Computed values

According to GGA-PBEsol, FeLi2O2 [P-3m1, no. 164] (in the Li2MnO2 lattice) has a magnetization M of 0.80 μ_B/atom. At the PBE+D3(BJ) level, ReTaS3Se [P3m1, no. 156] shows a theoretical density of 8.133 g/cm³, a mean NN distance of 2.447 Å, a unit cell dimension a of 3.289 Å, a c of 23.64 Å and an average distance from the Ta site to its 6 nearest neighbors of 2.489 Å. According to PET-OMat-S (machine-learned potential), AlMnLa2O6 [R-3, no. 148] has a volume of 11.8 Å^3/atom. At the HSE level, Al2Ga2N3Sb [Pm, no. 6] shows a calculated electronic band gap of 0.00 eV. According to GGA-PBEsol, aluminum tantalate [Cmc21, no. 36] (in the ScTaO4 lattice) has a calculated electronic band gap of 3.52 eV. At the MACE-MPA-0 (machine-learned potential) level, Pt2Co3Fe3 [Pmmm, no. 47] (uniaxially strained by +1.5% along [100]) shows a volume of 12.8 Å^3/atom. At the PET-OMat-S (machine-learned potential) level, indium bismuthide [Pmmn, no. 59] shows a formation enthalpy of 0.03 eV atom⁻¹. According to r²SCAN, CdSiN2 [P3m1] (at 3 GPa) has a calculated electronic band gap of 0.00 eV.